crystal & space group & system & method & remark & result \\
\hline
slab of Si(110) whose top-layer atoms are each capped with one H & - & etch step (*Si)(*SiH)2Si(OH) + H2O(g) + NH3(g) → (*Si)(*SiH)Si(OH)2 + *SiH2 + NH3(g) (H2O breaking the Si-Si chain bond, with NH3 as the proton's relay), 1.25 nm² cell & r2SCAN+rVV10 & its k-points omit Γ, so the gap may be too wide & calculated E$_g$ of the thin slab before reaction, surface states included 2.07 eV; calculated E$_g$ of the thin slab at the TS, surface states included 1.89 eV; calculated thin-slab band gap including surface states after the reaction step and removal of any gaseous product 2.07 eV \\
gaseous SiCl2(OH)⁺ & - & singlet, cation of: dichloro(hydroxo)silicon & ωB97X-D3(BJ) & - & zero-point energy 0.505 eV; ω$_{min}$ (harmonic) 196 cm^-1; harmonic wavenumber of the highest-frequency mode 3837 cm^-1 \\
ordered Sc$_{0.125}$Al$_{0.875}$N & #8 & carbon substitutional on aluminum (CAl), an ordered alloy, on the 2a site with 4 N neighbours at a mean 1.91 Å & G0W0 from r2SCAN + r2SCAN relaxation energies & a charge may not be stable; an unsure finite-size correction; the host's gap may be too narrow; not converged with the cell's size; not checked against measurements & ε(2−/3−) − E$_v$ 5.58 eV \\
amorphous InGaZnO$_4$ with a low mass density of 5.53 g cm⁻³ & - & O atom (bonded to 1 Ga and 3 Zn; 3.28 Å from the defect) at an O vacancy (charge +2; the missing O was bonded to 2 In and 1 Ga; nearest metals In at 2.1 Å, In at 2.5 Å, Ga at 2.6 Å, Ga at 3.2 Å and Zn at 3.6 Å) & HSE06 on r2SCAN geometries & such values missed their lab check; a learned potential made the glass; includes a lasting rearrangement of the glass & nuclear quadrupole coupling constant C_Q of ¹⁷O -2.75 MHz \\
quartz (SiO$_2$) & #154 & oxygen vacancy (VO), net spin 1 μB at charge +1 and 0 μB at charge 0, in a metastable form at charge +1 & r2SCAN meta-GGA & one charge is never the lowest (negative U); this method missed its lab check & ε(+/0) − E$_v$ 0.80 eV; E$_c$ − ε(+/0) 5.81 eV \\
indium gallium oxide (amorphous, 1 In per 5 Ga) & - & O atom (bonded to 1 In and 2 Ga; 2.27 Å from the defect) at interstitial H (charge +1; as a hydroxyl; nearest metals Ga at 2.5 Å, Ga at 2.5 Å, Ga at 2.7 Å, Ga at 2.8 Å and Ga at 3.1 Å) & HSE06 on r2SCAN geometries & such values missed their lab check; a learned potential made the glass & nuclear quadrupole coupling constant C_Q of ¹⁷O 5.04 MHz \\
defect-pyrochlore-structured BaCeO$_3$ & - & stress-free & r2SCAN+rVV10 & not checked against measurements; the defect-pyrochlore cell's phonons weren't tested & E − E$_{perovskite}$ 1182.8 meV per formula unit \\
interstitial H near the interface of amorphous Al2O3 on β-Ga2O3(-201) & - & 1.2 Å into the amorphous Al2O3 from interface 2, bonded to 1 O at charge +1, bonded to 1 Ga at charge -1 & HSE06 hybrid DFT & one site in one model; this method missed its lab check & defect transition energy (+1/-1) measured upward from the top of the β-Ga$_2$O$_3$ valence band 4.04 eV; transition level below conduction band of β-Ga2O3 (+1/-1) 0.15 eV; E$_t$ − E$_v$ (+1/-1), a-Al$_2$O$_3$ 3.33 eV; trap depth below the conduction band of amorphous Al$_2$O$_3$, +1/-1 transition 2.11 eV \\
wurtzite AlN alloyed with Dy at 16.7% of the cation sites & - & stress-free, one quasi-random Al40Dy8N48 cell & r2SCAN+rVV10 & this method missed its lab check & piezoelectric coupling coefficient k$_t$^2 8.9 % \\
wurtzite AlN with 16.7% Ca and 16.7% Hf on the cation sublattice & - & (0001) film at +3% biaxial strain, one quasi-random Al32Ca8Hf8N48 cell & r2SCAN+rVV10 & - & mean atomic charge of Al from Bader analysis 2.48 e; mean atomic charge of Ca from Bader analysis 1.44 e; mean atomic charge of Hf from Bader analysis 2.32 e; mean atomic charge of N from Bader analysis -2.28 e \\
pristine W(110) & - & reaction [C2H6N]* + Ru(EtCp)2 → EtCp* + [C2H6N]Ru(EtCp) (Ru(EtCp)2 = bis(ethylcyclopentadienyl)ruthenium) at a full inhibitor layer of bis(dimethylamino)dimethylsilane (bound by SiMe2(NMe2)2 → SiC4H12N* + C2H6N*; 1.3 per nm²), 1.48 nm² cell, gas at 10 Pa & transition-state theory on r2SCAN+rVV10 & not checked against measurements; from a constrained structure, not a true saddle; the final products' energy is unknown; with estimated vibrations & log10 of the site-normalized net reaction rate in s⁻¹ at 150 °C, with competing channels neglected -48.2; log10 of the site-normalized net reaction rate in s⁻¹ at 250 °C, with competing channels neglected -39.3; log10 of the site-normalized net reaction rate in s⁻¹ at 350 °C, with competing channels neglected -33.3 \\
Nb(110) with 0.8×10¹⁴ Cl/cm² on its terrace & - & etch step *NbCl + *Cl → NbCl2(g) (the Nb is an adatom, and takes Cl from the terrace), 1.23 nm² cell & RPBE//r2SCAN+rVV10 & not checked against measurements; its electronic state is in doubt & activation barrier 0.38 eV; energy barrier of the back reaction from the adsorbed products 0.32 eV \\
electron-attachment-induced dissociation of gaseous BS into S⁻ and a neutral boron atom & - & - & B2GP-PLYP-D3(BJ)//ωB97X-D3(BJ) & not checked against measurements & thermochemical threshold at 0 K 3.73 eV \\
single Cs atom on freestanding pristine monolayer 1T-PtSe$_2$ & - & - & r2SCAN+rVV10 & this method missed its lab check & binding energy at the most stable site, relative to the free atom (positive = bound) 2.22 eV; relative energy of the deepest site (zero: Cs atom in its bulk) -1.44 eV \\
amorphous SiOₓ with x = 1.75 (modelled as Si40O70) & - & reaction Si-Si + HF → Si-F + H-Si of one molecule with one Si-Si bond, at one 2.35 Å bond picked for a low product, with the attacked Si bonded to 3 O and 1 Si, and the leaving Si to 3 O and 1 Si at angles of 106°, 111° and 113° to the bond & r2SCAN+rVV10 & this method missed its lab check on reaction energies; the glass is a bond-switching model & ΔG$_{rxn}$ (25 °C, each gas at 1 bar) -1.48 eV; ΔG$_{rxn}$ (400 °C, each gas at 1 bar) -0.88 eV; ΔG$_{rxn}$ (900 °C, each gas at 1 bar) -0.11 eV \\
In-Ga-Zn oxide (amorphous, 1:3:2 metal atomic ratio) & - & O atom (bonded to 1 In and 3 Zn; 3.24 Å from the defect) at interstitial H (charge -1; as a hydroxyl; nearest metals Ga at 2.4 Å, Zn at 2.6 Å, In at 3.0 Å, Ga at 3.1 Å and Zn at 3.3 Å) & HSE06 on r2SCAN geometries & such values missed their lab check; a learned potential made the glass; metals trap two of the electrons, and in HSE06 such forms are almost never as stable as charge +1; includes a lasting rearrangement of the glass & nuclear quadrupole coupling constant C_Q of ¹⁷O -3.37 MHz \\
the gas-phase dissociative ionization e⁻ + HfCl3(NC4H8) → HfCl2(NC4H8) + Cl⁺ + 2 e⁻ & - & ligand: pyrrolidino & r2SCAN-D4//ωB97X-D3(BJ) & not checked against measurements & thermochemical threshold at 0 K 18.33 eV \\
*CH$_3$OH → *CH$_2$OH + *H over Rh(211) & - & - & rev-vdW-DF2 & not checked against measurements & reaction energy for separately adsorbed reactants and products -0.35 eV \\
gas-phase DEA reaction HfH$_2$F$_2$ + e⁻ → HfHF$_2$⁻ + H & - & - & ωB97M-V//ωB97X-D3(BJ) & not checked against measurements & thermochemical threshold at 0 K 2.60 eV \\
cubic diamond (C) & - & palladium interstitial ($\mathrm{Pd_{i}}$) & DD-RSH-CAM & a lower state may be missing; not converged with the cell's size; less sure for a partly filled d or f shell; this method missed its lab check & ε(−/2−) − E$_v$ 5.00 eV; E$_c$ − ε(−/2−) 0.56 eV \\
single Zn atom on a freestanding h-BN monolayer with a tetravacancy made by removing one boron atom and its three nearest neighbours & - & - & rev-vdW-DF2 on r2SCAN+rVV10 geometries & not checked against measurements & barrier to cross the sheet from its landing position 2.29 eV \\
the reaction CH2C* + O* → CHC* + OH* on Ru(10-15) & - & - & RPBE//rev-vdW-DF2 & - & energy barrier measured from the isolated adsorbed reactants 1.47 eV \\
SiH$_3$Cl adsorbed on the silicon-terminated (112) face of tetragonal MoSi$_2$ already carrying 16.9 silicon adatoms per square nanometer & - & 1.24 nm² cell & rev-vdW-DF2 & this method missed its lab check on clean surfaces; the surface itself rearranges; the layer rearranges into a lower form than its reference; the layer has a lower arrangement that the search missed & chemisorption or physisorption energy (negative if bound) -0.38 eV; change in adsorption energy relative to the clean surface (positive = weaker binding) -0.04 eV \\
aqueous reaction of OH⁻ and N(CH$_3$)$_4$⁺ with SiF$_3$-NHSiH$_3$ (a model cluster for Si3N4) that breaks the Si–N bond & - & 3 further explicit waters, etchant at 1 mol/L, its parts already together, associative path & ωB97M-V/C-PCM//B3LYP-D4 & this method missed its lab check & reactant-complex free energy at 25 °C, referenced to the free reactants -4.1 kJ/mol; Gibbs free energy of the first transition state (Si-O bond formation and H transfer) relative to the separated reactants at 25 °C 13.0 kJ/mol; free-energy difference at 25 °C (first intermediate, an adduct, minus separated reactants) -91.6 kJ/mol; ΔG of TS2 vs. separated reactants (H transfer, 25 °C) -25.7 kJ/mol; ΔG(separated reactants → adduct Int2) at 25 °C -34.1 kJ/mol; Gibbs energy ΔG at 25 °C of the third intermediate (an adduct) referenced to infinitely separated reactants -45.7 kJ/mol \\